First-principles data

Formula  Case  Theory  Remark  Result
I-42d CdSiAs2(101) on P63/mmc InGaO3(11-20)  -  r2SCAN+rVV10 with HSE06 band edges  -  valence band offset ΔE_v (positive if lower in the substrate) 2.90 eV; conduction band offset ΔE_c (positive if lower in the substrate) 1.05 eV
hexagonal Ta2AlC(0001) deposited on cubic GaSb(110)  -  r2SCAN+rVV10 with HSE06 band edges  this method failed a lab check: a barrier's change between two metals on one substrate  Φ_Bn 0.20 eV; Φ_Bp 0.41 eV
wurtz-stannite Cu2HgSiSe4(110) with a hexagonal Pd2Si(10-10) overlayer  -  r2SCAN+rVV10  this method failed a lab check: work of separation  W_sep 1.07 J/m2
trigonal BaMg2Sb2(0001)/rhombohedral InSe(0001) heterojunction  -  r2SCAN+rVV10 with HSE06 band edges  -  valence band offset ΔE_v (positive if lower in the substrate) 1.48 eV; conduction band offset ΔE_c (positive if lower in the substrate) 1.53 eV
Si(100) contacted by Cr3Si, with Ag segregation  -  r2SCAN with HSE06 band edges  this method failed its lab check  Φ_Bn 0.59 eV; Φ_Bp 0.53 eV
Mo0.75W0.25Se2/SnS van der Waals heterostructure  -  r2SCAN+rVV10 with HSE06 band edges  -  conduction band offset ΔE_c (positive if lower in the bottom layer) -0.749 eV
TaC(100)/single-layer MoS2  -  r2SCAN+rVV10  -  W_ad (unrelaxed) 0.825 J/m2; vertical distance between the monolayer and the surface 2.917 Å; work function Φ of the contact 3.657 eV; vacuum-level shift ΔE_vac upon sheet adsorption 0.774 eV
a-Si0.8In0.2O1.9/GaN stack  -  dielectric-dependent PBE0  a learned potential made the glass  calculated band gap of the dielectric 7.092 eV
AlN(10-10) contacted by Eu  -  r²SCAN  -  interfacial energy γ 1.30 J/m2
Al3W on amorphous Al2O3  -  r²SCAN  a learned potential made the glass; this method failed a lab check: effective work function on HfO₂  EWF 3.815 eV
tetragonal InGaP2(100) [zincblende (110)]/rhombohedral BaTiO3(11-20) heterojunction  -  r2SCAN+rVV10 with HSE06 band edges  -  valence band offset ΔE_v (positive if lower in the substrate) 3.28 eV; conduction band offset ΔE_c (positive if lower in the substrate) 1.39 eV
aragonite-type LaBO3(100) with a monoclinic As2Te3(100) overlayer  -  r2SCAN+rVV10  -  W_sep 0.30 J/m2; minimum interfacial distance 3.08 Å; interface dipole Δ -0.01 eV
cubic Y3Al5O12(100) with a L12 CuAu3(100) overlayer  -  r2SCAN+rVV10  -  minimum interfacial distance 1.89 Å; interface dipole Δ 1.10 eV
tetragonal MnF2(100) with a cubic GaP(110) overlayer  -  r2SCAN+rVV10  -  W_sep 0.58 J/m2; minimum interfacial distance 1.92 Å; interface dipole Δ -0.51 eV
I-42d CdGeAs2(110) on P-3m1 La2O3(0001)  -  r2SCAN+rVV10  -  W_sep 0.68 J/m2; minimum interfacial distance 1.84 Å; interface dipole Δ 1.29 eV
I-42d ZnSnAs2(100) on I-42d ZnSnP2(100), fit 2  -  r2SCAN+rVV10  not checked against measurements  valence band offset ΔE_v (positive if lower in the substrate) 0.39 eV; conduction band offset ΔE_c (positive if lower in the substrate) -0.62 eV
Al0.375Ga0.625N/Al0.25Ga0.75N interface on a (0001) Al0.875Ga0.125N substrate  -  HSE06 + SOC  -  conduction band offset ΔE_c (positive if lower in the first layer) -0.158 eV; calculated bandgap of the first layer 4.119 eV; calculated bandgap of the second layer 3.846 eV
Cr(110) on top of M′-fergusonite-type YTaO4(−111)  -  r2SCAN+rVV10 with HSE06 band edges  -  Φ_Bn 1.19 eV
Fm-3m Rh2P(111) on P-3m1 La2O3(0001)  -  r2SCAN+rVV10  this method failed a lab check: work of separation  W_sep 1.45 J/m2
chalcopyrite AgAlTe2(103) with a hexagonal Pt2Si3(10-10) overlayer  -  r2SCAN+rVV10  -  minimum interfacial distance 2.41 Å; interface dipole Δ -0.07 eV
Pt3Sn(111) on top of GeO2(100) (rutile type)  -  r2SCAN+rVV10  this method failed a lab check: a work of adhesion's change between two substrates  W_sep 0.46 J/m2; work of adhesion (limited to the metal's work of cohesion) 0.46 J/m2; contact angle 137 °
TiSi(001)/Si(111) interface with interstitial Cl  impurity sheet density 1.95×10¹⁴ cm⁻²  HSE  another sort of site lies lower; a lone dopant may differ; an idealized interface; the same calculation in r2SCAN failed its lab check  change in n-type Schottky barrier height (doped − undoped) -0.21 eV
W_Ti substitutional defect at the interface between TiN(001) and In0.5Ga0.5As(001)  impurity sheet density 1.44×10¹⁴ cm⁻²  r²SCAN  the contact is strongly strained; an idealized interface; this method failed its lab check on Si and Ge  E(Ti site, 1st atomic layer of TiN) − E(main interface site) 0.00 eV; dopant energy on the Ti lattice site in the second TiN atomic layer from the interface, relative to the primary interface site 0.34 eV; relative energy (Ti site in bulk-like TiN vs. main interface site) 0.48 eV
F-43m AlSb(110) on P-4m2 CdZnTe2(112) [zincblende (110)]  -  r2SCAN+rVV10 with HSE06 band edges  not checked against measurements  valence band offset ΔE_v (positive if lower in the substrate) 0.30 eV; conduction band offset ΔE_c (positive if lower in the substrate) 0.32 eV
trigonal La2O3(0001) with a cubic TaIr3(100) overlayer  -  r2SCAN+rVV10  -  minimum interfacial distance 1.93 Å; interface dipole Δ 2.18 eV
cubic MnS(100) with a cubic SrPd2(100) overlayer  -  r2SCAN+rVV10  -  minimum interfacial distance 2.46 Å; interface dipole Δ 0.10 eV
hexagonal HfB2(11-20) with a hexagonal MoN(11-20) overlayer  -  r2SCAN+rVV10  -  W_sep 3.78 J/m2; minimum interfacial distance 1.51 Å; Φ(film) − Φ(substrate) -0.27 eV
cubic RbF(100) with a cubic YH2(110) overlayer  -  r2SCAN+rVV10  this method failed a lab check: work of separation  W_sep 0.60 J/m2
Ti(0001) on Ta-ended Ta2N(10−11) (ε-Fe2N structure)  -  r2SCAN+rVV10  this method failed its lab check  W_sep 4.98 J/m2; work of adhesion (limited to the metal's work of cohesion) 4.81 J/m2; contact angle 0 °
trigonal TiS2(0001) with a tetragonal TaP(101) overlayer  -  r2SCAN+rVV10  this method failed a lab check: work of separation  W_sep 1.46 J/m2
a-Nb0.5Zr0.5O1.37N0.59/single-layer WSe2 stack  -  dielectric-dependent PBE0  a learned potential made the glass; this method failed its lab check  calculated band gap of the dielectric 3.399 eV
cubic PbS(111) with a cubic Rb2SnCl6(111) overlayer  -  r2SCAN+rVV10  -  W_sep 0.17 J/m2; minimum interfacial distance 3.48 Å; interface dipole Δ 0.12 eV